{"formula": "MnUCl6", "sg": "P-31c", "xc": "HSE06", "calculated band gap Eg [eV]": 3.04}